Simulation summary

When YTeBr (space group Pnma) is calculated with r²SCAN+rVV10, the shear modulus is 19 GPa and the Young's modulus is 49 GPa.

When AgNb2Se4 (space group R-3m) is calculated with r²SCAN+rVV10, the shear modulus is 23 GPa and the Young's modulus is 61 GPa.

When Sc3InN2 (space group P6_3/mmc) is calculated with r²SCAN+rVV10, the shear modulus is 96 GPa and the Young's modulus is 231 GPa.

We ran r²SCAN on Sc3Re2Si3 (space group Cmcm) and found that its shear modulus is 41 GPa and its Young's modulus is 111 GPa.

We ran r²SCAN+rVV10 on AgAl(CO3)(OH)2 (space group Imma) and found that its shear modulus is 22 GPa and its Young's modulus is 60 GPa.

We ran r²SCAN on CaHf3N4 (space group P63/mmc) and found that its shear modulus is 164 GPa and its Young's modulus is 397 GPa.

We ran r²SCAN+rVV10 on Ba3MgCdSb2Te2 (space group R3m) and found that its shear modulus is 22 GPa and its Young's modulus is 55 GPa.

When Cs12Ag6BiTa5Te24 (space group F222) is calculated with r²SCAN+rVV10, the shear modulus is 5 GPa and the Young's modulus is 14 GPa.

When Tl2TiO3 (space group Pnma) is calculated with r²SCAN+rVV10, the shear modulus is 16 GPa and the Young's modulus is 42 GPa.

When Sc4Hf7N12 (space group C2/m) is calculated with r²SCAN, the shear modulus is 170 GPa and the Young's modulus is 412 GPa.

We ran r²SCAN on Ru2GaAlGe (space group I4mm) and found that its shear modulus is 118 GPa and its Young's modulus is 297 GPa.

When Fe4BP2 (space group I4/mcm) is calculated with r²SCAN, the shear modulus is 89 GPa and the Young's modulus is 222 GPa.

We ran r²SCAN on barium pyroborate (Ba2B2O5) (space group P2_1/c) and found that its shear modulus is 19 GPa and its Young's modulus is 52 GPa.

We ran r²SCAN on ZrTe2O8 (space group P2) and found that its shear modulus is 59 GPa and its Young's modulus is 149 GPa.

We ran r²SCAN on Hf5As4 (space group I4/m) and found that its shear modulus is 37 GPa and its Young's modulus is 98 GPa.

We ran GGA-PBEsol on WOsIr2 (space group P2/m) and found that its shear modulus is 213 GPa and its Young's modulus is 538 GPa.

When Sc2TiCO2 (space group P63/mmc) is calculated with r²SCAN, the shear modulus is 137 GPa and the Young's modulus is 333 GPa.

When Hf4In3C2 (space group P-6m2) is calculated with r²SCAN, the shear modulus is 75 GPa and the Young's modulus is 188 GPa.

When K3B9C19N4 (space group P-6m2) is calculated with r²SCAN, the shear modulus is 60 GPa and the Young's modulus is 147 GPa.

We ran r²SCAN on La2NS (space group P6_3/mmc) and found that its shear modulus is 49 GPa and its Young's modulus is 127 GPa.

When thallium(III) chloride (TlCl3) (space group Pnnm) is calculated with r²SCAN+rVV10, the shear modulus is 11 GPa and the Young's modulus is 30 GPa.

When Sr3RhZn2 (space group Pnma) is calculated with r²SCAN+rVV10, the shear modulus is 15 GPa and the Young's modulus is 39 GPa.

When AgFe2F7 (space group P-1) is calculated with r²SCAN, the shear modulus is 27 GPa and the Young's modulus is 71 GPa.

We ran r²SCAN+rVV10 on Cs2WO(O2)F4 (space group P1) and found that its shear modulus is 10 GPa and its Young's modulus is 28 GPa.

When Hf8O15F2 (space group C2/c) is calculated with r²SCAN, the shear modulus is 88 GPa and the Young's modulus is 227 GPa.

We ran r²SCAN on NiPt3Be2 (space group P4/mmm) and found that its shear modulus is 92 GPa and its Young's modulus is 243 GPa.

We ran r²SCAN on Ba2PdSi (space group P21/m) and found that its shear modulus is 9 GPa and its Young's modulus is 24 GPa.

We ran r²SCAN+rVV10 on AgTaMoS4 (space group Cmcm) and found that its shear modulus is 33 GPa and its Young's modulus is 88 GPa.

When Sc4Ta2C5 (space group C2/m) is calculated with r²SCAN, the shear modulus is 129 GPa and the Young's modulus is 307 GPa.

We ran r²SCAN+rVV10 on K2BaHgTe2 (space group P-3m1) and found that its shear modulus is 12 GPa and its Young's modulus is 30 GPa.

When NaHf2Be3 (space group R-3m) is calculated with r²SCAN, the shear modulus is 25 GPa and the Young's modulus is 61 GPa.

We ran r²SCAN on RbY2Sc2Hf2B10O2 (space group P-6m2) and found that its shear modulus is 133 GPa and its Young's modulus is 316 GPa.